Computed values

[PBE+SOC] hexagonal diamond Sn in P63/mmc, (0001) face, 18.9 Å film with H-terminated surfaces (remark: doubtful): electronic density of states near the Fermi level (within about 0.2 eV) = 0.026 states/eV per atom
[optB88-vdW] ordered Zr0.2Ti0.8N in Immm, (001) face, 15.2 Å thick: electronic density of states near the Fermi level (within about 0.2 eV) = 0.473 states/eV per atom
[DFT (PBE)] IrPd in R-3m, (10-11) face, 9.4 Å thick: electronic density of states near the Fermi level (within about 0.2 eV) = 1.317 states/eV per atom
[DFT (PBE)] SrAu2 in P6/mmm, (11-20) surface, 4.8 Å film: electronic density of states near the Fermi level (within about 0.2 eV) = 0.268 states/eV per atom